[ωB97M-V/SMD//B3LYP-D4] first intermediate in the aqueous cleavage of the Si-B bond of SiF3-BH3⁻ (a cluster model of boron-doped silicon) by OH⁻, 3 further explicit waters, etchant at 1 mol/L, associative path; at this point: adduct (remark: continuum solvation is poor at so high a charge): Si-B Wiberg bond order (bond to the leaving group) = 0.94, intrinsic atomic orbital charge on the central Si = 1.69 e, intrinsic atomic orbital charge on the leaving B = -0.87 e, Si-O Wiberg bond order (new bond) = 0.65
[ωB97M-V/SMD//B3LYP-D4] first intermediate in the aqueous cleavage of the Si-B bond of SiF3-BH3⁻ (a cluster model of boron-doped silicon) by water, 3 further explicit waters, in pure water, associative path; at this point: adduct: Si-B Wiberg bond order (bond to the leaving group) = 0.95, intrinsic atomic orbital charge on the central Si = 1.69 e, intrinsic atomic orbital charge on the leaving B = -0.85 e, Si-O Wiberg bond order (new bond) = 0.61